Calculated properties

Formula	Symmetry	System	Method	Remark	Result
CO adsorbate on a clean TiO<sub>2</sub>(101) substrate (anatase phase)	-	coverage 0.86 per nm², intact	RPBE-D3//r²SCAN+rVV10	-	adsorbate binding energy E<sub>b</sub> (more negative = stronger binding) -0.34 eV
wurtzite Al<sub>0.67</sub>Sc<sub>0.33</sub>N carrying Si on the cation sublattice at 2.08% site occupancy and C on the anion sublattice at 2.08% site occupancy	-	stress-free, one quasi-random Al31Sc16SiCN47 cell	r²SCAN+rVV10	-	longitudinal acoustic velocity along c (open circuit) 8.85 km s⁻¹
gas-phase protolysis Pt(MeCp)(CH3)3 + HCl → Pt(MeCp)(CH3)2Cl + CH4	-	-	ωB97M-V//ωB97X-D3(BJ)	-	Eckart transmission coefficient for the highest-energy transition state at 100 °C 1.3; Eckart transmission coefficient for the highest-energy transition state at 200 °C 1.2; Eckart transmission coefficient for the highest-energy transition state at 300 °C 1.1; Eckart transmission coefficient for the highest-energy transition state at 400 °C 1.1
diamond cubic Si	Fd-3m	interstitial C, charge +1, spin 1/2, about C2v symmetry, nucleus: Si with 4 Si at 2.34 to 2.36 Å, 3.29 Å from the atom with the most spin, mean of 4 alike	DD-PBE0 on HSE06 geometries	the isotropic part lacks core polarization	²⁹Si a<sub>iso</sub> -22.5 MHz; silicon-29 dipolar hyperfine coupling constant (A∥ − A<sub>iso</sub>)/2 -5.00 MHz
3-atom Al nucleus on a W(110) substrate	-	unreacted with the surface	RPBE	the same calculation in r2SCAN+rVV10 missed its lab check	energy of the heaped or upright form less the flat-lying form 1.68 eV
an isolated pair of neutral H and Pd atoms	-	lowest electronic state found, relative to the separate atoms	scalar-relativistic MP2	not checked against measurements	interaction energy at a separation of 0.05 Å 8671.2 eV; interaction energy at a separation of 0.07 Å 5418.0 eV; interaction energy at a separation of 0.1 Å 3156.2 eV; interaction energy at a separation of 0.125 Å 2180.8 eV; interaction energy at a separation of 0.15 Å 1581.3 eV; interaction energy at a separation of 0.2 Å 928.1 eV
isomerization of the cyclic adsorbate cyclo[CCCH<sub>2</sub>CH<sub>2</sub>CCCHCH]* to ring-opened CCH<sub>2</sub>CH<sub>2</sub>CCCHCHC* on Ru(0001)	-	-	optB88-vdW//rev-vdW-DF2	the same calculation in rev-vdW-DF2 missed its lab check	activation energy (E<sub>a</sub>) relative to the adsorbed reactant state 0.61 eV
Ca/Si co-substituted wurtzite AlN with cation-site fractions of 8.33% Ca and 8.33% Si	-	(0001) film at -3% biaxial strain, one quasi-random Al40Ca4Si4N48 cell	r²SCAN+rVV10	-	mean Al charge state from Bader partitioning, positive for electron loss 2.50 e; mean Ca charge state from Bader partitioning, positive for electron loss 1.40 e; mean Si charge state from Bader partitioning, positive for electron loss 3.15 e; mean N charge state from Bader partitioning, positive for electron loss -2.46 e